crystal & system & theory & remark & result \\
\hline
a-InGaZnO4 & In atom (bonded to 6 O; to 5 O without the defect; 2.60 Å from the defect) at interstitial H (charge +1; as a hydroxyl; nearest metals Zn at 2.5 Å, Ga at 2.5 Å, In at 2.6 Å, Zn at 2.6 Å and In at 2.9 Å) & HSE06 on r2SCAN geometries & such values missed their lab check, which had only other elements; a learned potential made the glass; includes a lasting rearrangement of the glass & C_Q(¹¹⁵In) 384 MHz \\
amorphous multicomponent oxide with In, Ga and Zn cations in a mole ratio of 5:1:6 & In atom (bonded to 4 O; 3.94 Å from the defect) at an O vacancy holding two H (charge +2; as one H on metal and a hydroxyl; the missing O was bonded to 2 In and 1 Ga; nearest metals Ga at 1.7 Å, In at 2.1 Å, Zn at 3.2 Å, In at 3.3 Å and Zn at 3.4 Å) & r²SCAN & such values missed their lab check, which had only other elements; a learned potential made the glass & C_Q(¹¹⁵In) 177 MHz; η (EFG) 0.79 \\
amorphous In-Ga-Zn oxide (In:Ga:Zn = 4:2:3) & In atom (neighbours O at 2.07, 2.17, 2.18, 2.23, 2.26 and 2.35 Å; nearest metal Zn at 3.17 Å; 2.71 Å from the defect) at interstitial H (charge +1; as a hydroxyl; nearest metals In at 2.6 Å, In at 2.6 Å, In at 2.7 Å, Ga at 2.8 Å and In at 3.0 Å) & r²SCAN & such values missed their lab check, which had only other elements; a learned potential made the glass; the sign means little, as η is near 1 & C_Q(¹¹⁵In) 194 MHz; η (EFG) 0.93 \\
amorphous multicomponent oxide with In, Ga and Zn cations in a mole ratio of 5:1:3 & In atom (bonded to 6 O at 2.07 to 2.31 Å), defect-free, quenched sample 1 & r2SCAN with semicore states & such values missed their lab check, which had only other elements; a learned potential made the glass & C_Q(¹¹⁵In) 237 MHz \\
amorphous multicomponent oxide with In, Ga and Zn cations in a mole ratio of 2:1:1 & In atom (bonded to 5 O at 2.04 to 2.23 Å), defect-free, quenched sample 1 & LAK on r2SCAN geometries & such values missed their lab check, which had only other elements; a learned potential made the glass & C_Q(¹¹⁵In) 169 MHz \\
amorphous In2O3 & In atom (bonded to 6 O; 3.85 Å from the defect) at an O vacancy holding one H (charge +1; as H on metal; the missing O was bonded to 3 In; nearest metals In at 2.1 Å, In at 2.3 Å, In at 3.1 Å, In at 3.7 Å and In at 3.9 Å) & LAK on r2SCAN geometries & such values missed their lab check, which had only other elements; a learned potential made the glass; includes a lasting rearrangement of the glass & C_Q(¹¹⁵In) 73 MHz \\
amorphous In-Zn mixed oxide with a molar In-to-Zn ratio of 1:2 & In atom (bonded to 6 O; 3.62 Å from the defect) at an O vacancy holding one H (charge -1; as H on metal; the missing O was bonded to 1 In and 2 Zn; nearest metals Zn at 1.8 Å, Zn at 2.0 Å, In at 2.2 Å, In at 3.2 Å and Zn at 3.3 Å) & r²SCAN & such values missed their lab check, which had only other elements; a learned potential made the glass; it may ionize in a larger cell; metals trap two of the electrons, and in HSE06 such forms are almost never as stable as charge +1 & C_Q(¹¹⁵In) 122 MHz; η (EFG) 0.29 \\
amorphous multicomponent oxide with In, Ga and Zn cations in a mole ratio of 10:1:1 & In atom (bonded to 6 O; 2.88 Å from the defect) at interstitial H (charge +1; as a hydroxyl; nearest metals In at 2.7 Å, In at 2.7 Å, In at 2.8 Å, In at 2.8 Å and In at 2.9 Å) & LAK on r2SCAN geometries & such values missed their lab check, which had only other elements; a learned potential made the glass & C_Q(¹¹⁵In) -280 MHz \\
amorphous multicomponent oxide with In, Ga and Zn cations in a mole ratio of 2:1:2 & In atom (bonded to 6 O; 3.39 Å from the defect) at an O vacancy (charge 0; the missing O was bonded to 1 In, 1 Ga and 1 Zn; nearest metals Zn at 1.7 Å, In at 1.8 Å, Ga at 2.4 Å, Zn at 2.9 Å and In at 3.2 Å) & LAK on r2SCAN geometries & such values missed their lab check, which had only other elements; a learned potential made the glass & C_Q(¹¹⁵In) -190 MHz \\
amorphous In-Zn mixed oxide with a molar In-to-Zn ratio of 2:1 & In atom (neighbours O at 2.12, 2.18, 2.23, 2.28 and 2.30 Å; H at 1.91 Å; nearest metal In at 3.15 Å; 1.91 Å from the defect) at interstitial H (charge -1; as H on metal; nearest metals In at 1.9 Å, In at 1.9 Å, In at 3.0 Å, In at 3.1 Å and In at 3.4 Å) & LAK on r2SCAN geometries & such values missed their lab check, which had only other elements; a learned potential made the glass; the structure isn't a minimum in HSE06; usually not the lowest form at this charge & C_Q(¹¹⁵In) -228 MHz; η (EFG) 0.23 \\
amorphous multicomponent oxide with In, Ga and Zn cations in a mole ratio of 3:1:2 & In atom (bonded to 5 O at 2.07 to 2.23 Å), defect-free, quenched sample 5 & r²SCAN & such values missed their lab check, which had only other elements; a learned potential made the glass & C_Q(¹¹⁵In) 324 MHz; η (EFG) 0.39 \\
amorphous In-Ga mixed oxide with a molar In-to-Ga ratio of 3:1 & In atom (bonded to 6 O; 2.74 Å from the defect) at interstitial H (charge -1; as a hydroxyl; nearest metals In at 2.5 Å, In at 2.7 Å, In at 2.7 Å, In at 2.7 Å and In at 2.8 Å) & r²SCAN & such values missed their lab check, which had only other elements; a learned potential made the glass; it may ionize in a larger cell; metals trap two of the electrons, and in HSE06 such forms are almost never as stable as charge +1 & C_Q(¹¹⁵In) -358 MHz; η (EFG) 0.15 \\
amorphous In-Zn mixed oxide with a molar In-to-Zn ratio of 5:1 & In atom (bonded to 6 O at 2.07 to 2.31 Å), defect-free, quenched sample 1 & LAK on r2SCAN geometries & such values missed their lab check, which had only other elements; a learned potential made the glass & C_Q(¹¹⁵In) 96 MHz \\
amorphous In-Zn oxide (In:Zn = 1:1) & In atom (bonded to 6 O at 2.12 to 2.62 Å), defect-free, quenched sample 3 & HSE06 on r2SCAN geometries & such values missed their lab check, which had only other elements; a learned potential made the glass & C_Q(¹¹⁵In) -235 MHz \\
amorphous In-Ga oxide (In:Ga = 2:1) & In atom (bonded to 5 O at 2.05 to 2.60 Å), defect-free, quenched sample 2 & r²SCAN & such values missed their lab check, which had only other elements; a learned potential made the glass & C_Q(¹¹⁵In) 185 MHz; η (EFG) 0.48 \\
amorphous In-Zn mixed oxide with a molar In-to-Zn ratio of 1:3 & In atom (bonded to 6 O at 2.13 to 2.32 Å), defect-free, quenched sample 3 & LAK on r2SCAN geometries & such values missed their lab check, which had only other elements; a learned potential made the glass & C_Q(¹¹⁵In) -165 MHz \\
amorphous In-Ga mixed oxide with a molar In-to-Ga ratio of 1:1 & In atom (bonded to 5 O at 2.06 to 2.22 Å), defect-free, quenched sample 1 & HSE06 on r2SCAN geometries & such values missed their lab check, which had only other elements; a learned potential made the glass & C_Q(¹¹⁵In) 84 MHz \\